Computed values

* fourth transition state in the aqueous cleavage of the Si-O bond of Si(OH)3-OSiH3 (a cluster model of SiO2) by HF with acetic acid, 3 further explicit waters, etchant at 1 mol/L, its parts already together, associative path; at this point: Si-O breaks: B3LYP-D4/C-PCM Si(central)–O(leaving) bond length 2.297 Å, imaginary frequency magnitude 122 cm⁻¹
* second transition state for cleavage of the Si–O bond in the SiO2 cluster model Si(OSiH3)3-OH by H2PO4⁻ in water, 3 further explicit waters, etchant at 1 mol/L, associative path; at this point: Si-O breaks and H transfer: B3LYP-D4/C-PCM Si(central)–O(leaving) bond length 1.857 Å, imaginary frequency magnitude 668 cm⁻¹
* the first intermediate in the aqueous cleavage of the Si-O bond of Si(OSi(OH)3)2F-OSi(OH)3 (a cluster model of SiO2) by HF, 3 further explicit waters, etchant at 1 mol/L, associative path; at this point: adduct: B3LYP-D4/C-PCM Si(central)–O(leaving) bond length 1.673 Å
* fourth intermediate in the aqueous cleavage of the Si-O bond of SiF3-OSiH3 (a cluster model of SiO2) by NH2O⁻, 3 further explicit waters, etchant at 1 mol/L, associative path; at this point: adduct: B3LYP-D4/C-PCM Si(central)–O(leaving) bond length 1.750 Å
* third TS of the aqueous Si(OH)2F-OSiH3 + NH3 reaction (Si-O bond-breaking pathway, cluster model of SiO2), 3 further explicit waters, etchant at 1 mol/L, associative path; at this point: 3 H transfers: B3LYP-D4/C-PCM Si(central)–O(leaving) bond length 1.806 Å, imaginary frequency magnitude 610 cm⁻¹
* the first intermediate in the aqueous cleavage of the Si-O bond of Si(OSiH3)2(OH)-OSiH3 (a cluster model of SiO2) by water (helped by NH4⁺), 3 further explicit waters, etchant at 1 mol/L, associative path; at this point: adduct: B3LYP-D4/C-PCM Si(central)–O(leaving) bond length 1.819 Å
* intermediate in the aqueous cleavage of the Si-O bond of Si(OH)2F-OSi(OH)3 (a cluster model of SiO2) by water (helped by HF), 3 further explicit waters, etchant at 1 mol/L, associative path; at this point: adduct: B3LYP-D4/C-PCM Si(central)–O(leaving) bond length 1.641 Å
* second transition state in the aqueous cleavage of the Si-O bond of Si(CH3)2(CH2OC(O)(C(CH3)(=CH2)))-OCH3 by acid hydrolysis with H3O⁺, 3 further explicit waters, etchant at 1 mol/L, associative path; at this point: Si-O breaks and H transfer: B3LYP-D4/C-PCM Si(central)–O(leaving) bond length 2.520 Å, imaginary frequency magnitude 248 cm⁻¹
* first transition state in the aqueous cleavage of the Si-O bond of SiH2(OH)-OSiH3 (a cluster model of hydrogen silsesquioxane) by H3PO4, 3 further explicit waters, etchant at 1 mol/L, associative path; at this point: Si-O forms: B3LYP-D4/C-PCM Si(central)–O(leaving) bond length 1.668 Å, imaginary frequency magnitude 82 cm⁻¹, bond-forming Si–O distance 2.192 Å, angle θ between the incipient bond and the bond to the leaving group (LG) 83 deg
* the first intermediate in the aqueous cleavage of the Si-O bond of Si(OH)3-OAl(OH)2(H2O) (a cluster model of a silicate of Al) by HF, 3 further explicit waters, etchant at 1 mol/L, associative path; at this point: adduct: B3LYP-D4/C-PCM Si(central)–O(leaving) bond length 1.636 Å, internuclear separation R(Si–F) of the new bond 1.831 Å, entering group–reaction centre–leaving group bond angle 90 deg
* first intermediate in the aqueous cleavage of the Si-O bond of SiF2-O in the ring SiF2O(SiH2O)4 (a cluster model of SiO2) by acid hydrolysis with H3O⁺, 3 further explicit waters, etchant at 1 mol/L, associative path; at this point: adduct: B3LYP-D4/C-PCM Si(central)–O(leaving) bond length 1.660 Å
* third transition state in the aqueous cleavage of the Si-O bond of Si(OH)3-OGe(OH)3 (a cluster model of SiGe's oxide) by water, 3 further explicit waters, in pure water, associative path; at this point: H transfer: B3LYP-D4/C-PCM Si(central)–O(leaving) bond length 1.856 Å, imaginary frequency magnitude 540 cm⁻¹
* second transition state in the aqueous cleavage of the Si-O bond of Si(C3H7)(OH)2-OSiH3 (a cluster model of a low-k film or a silane's monolayer) by HF with H3O⁺, 3 further explicit waters, etchant at 1 mol/L, its parts already together, associative path; at this point: 2 H transfers: B3LYP-D4/C-PCM Si(central)–O(leaving) bond length 1.871 Å, imaginary frequency magnitude 554 cm⁻¹
* the second transition state in the aqueous cleavage of the Si-O bond of Si(CH3)2(OSi(CH3)3)-OSi(CH3)3 by OH⁻, 3 further explicit waters, etchant at 1 mol/L, associative path; at this point: Si-O breaks: B3LYP-D4/C-PCM Si(central)–O(leaving) bond length 2.261 Å, imaginary frequency magnitude 135 cm⁻¹
* the first transition state in the aqueous cleavage of the Si-O bond of Si(OSiH3)(OH)F-OSiH3 (a cluster model of SiO2) by H3PO4, 3 further explicit waters, etchant at 1 mol/L, associative path; at this point: Si-O forms: B3LYP-D4/C-PCM Si(central)–O(leaving) bond length 1.625 Å, imaginary frequency magnitude 92 cm⁻¹, bond-forming Si–O distance 2.176 Å, angle θ between the incipient bond and the bond to the leaving group (LG) 84 deg
* the third transition state in the aqueous cleavage of the Si-O bond of Si(OH)3-OSiH3 (a cluster model of SiO2) by HF2⁻, 2 further explicit waters, etchant at 1 mol/L, associative path; at this point: Si-O breaks: B3LYP-D4/C-PCM Si(central)–O(leaving) bond length 2.164 Å, imaginary frequency magnitude 101 cm⁻¹
* third intermediate in the aqueous cleavage of the Si-O bond of SiF3-OSiH3 (a cluster model of SiO2) by water (helped by F⁻), 3 further explicit waters, etchant at 1 mol/L, associative path; at this point: adduct: B3LYP-D4/C-PCM Si(central)–O(leaving) bond length 1.823 Å
* second transition state in the aqueous cleavage of the Si-O bond of SiF-O at a corner of the cage Si4O6, whose other corners bear H (a cluster model of SiO2) by HF with H3O⁺, 3 further explicit waters, etchant at 1 mol/L, its parts already together, associative path; at this point: Si-O breaks and H transfer: B3LYP-D4/C-PCM Si(central)–O(leaving) bond length 1.976 Å, imaginary frequency magnitude 475 cm⁻¹
* second intermediate in Si–O bond cleavage of Si(OH)2F-OSiH3 (SiO2 cluster model) by NH3 in water, 3 further explicit waters, etchant at 1 mol/L, associative path; at this point: adduct: B3LYP-D4/C-PCM Si(central)–O(leaving) bond length 1.717 Å, internuclear separation R(Si–N) of the new bond 1.940 Å, entering group–reaction centre–leaving group bond angle 89 deg
* the first transition state in the aqueous cleavage of the Si-O bond of Si(OH)-O at a corner of the cube Si8O12, whose other corners bear H (a cluster model of SiO2) by F⁻, 3 further explicit waters, etchant at 1 mol/L, associative path; at this point: Si-F forms: B3LYP-D4/C-PCM Si(central)–O(leaving) bond length 1.676 Å, imaginary frequency magnitude 82 cm⁻¹, bond-forming Si–F distance 2.748 Å, angle θ between the incipient bond and the bond to the leaving group (LG) 177 deg
* the first intermediate in the aqueous cleavage of the Si-O bond of SiF-O at a corner of the cage Si4O6, whose other corners bear H (a cluster model of SiO2) by acid hydrolysis with H3O⁺, 3 further explicit waters, etchant at 1 mol/L, associative path; at this point: adduct: B3LYP-D4/C-PCM Si(central)–O(leaving) bond length 1.671 Å
* the second intermediate in the aqueous cleavage of the Si-O bond of Si(OSi(OH)3)(OH)2-OSi(OH)3 (a cluster model of SiO2) by water, 3 further explicit waters, in pure water, associative path; at this point: adduct: B3LYP-D4/C-PCM Si(central)–O(leaving) bond length 2.008 Å
* the second intermediate in the aqueous cleavage of the Si-O bond of Si(OSiH3)2F-OSiH3 (a cluster model of SiO2) by water (helped by H3PO4), 3 further explicit waters, etchant at 1 mol/L, associative path; at this point: adduct: B3LYP-D4/C-PCM Si(central)–O(leaving) bond length 1.661 Å
* second transition state in the aqueous cleavage of the Si-O bond of Si(CH3)-O at a corner of the cage Si4O6, whose other corners bear H (a cluster model of a low-k organosilicate) by HF, 3 further explicit waters, etchant at 1 mol/L, associative path; at this point: Si-O breaks and 2 H transfers: B3LYP-D4/C-PCM Si(central)–O(leaving) bond length 1.972 Å, imaginary frequency magnitude 427 cm⁻¹